Computed values

ordered WSi1.5Ge0.5 in Amm2, (010)-oriented surface, 9.1 Å film by DFT-r2SCAN (remark: doubtful) → density of states N(E) averaged over approximately E_F ± 0.2 eV 0.431 states/eV per atom
TiTaSn in I4/mmm, (001)-oriented surface, 7.3 Å film by rVV10 → density of states N(E) averaged over approximately E_F ± 0.2 eV 0.763 states/eV per atom
Ir3Pt in R-3m, (11-20)-oriented surface, 5.5 Å film by HSE03 → density of states N(E) averaged over approximately E_F ± 0.2 eV 1.173 states/eV per atom
Zr2TiNbN4 in P4mm, (110)-oriented surface, 11.1 Å film by DFT-HSE06 → density of states N(E) averaged over approximately E_F ± 0.2 eV 0.294 states/eV per atom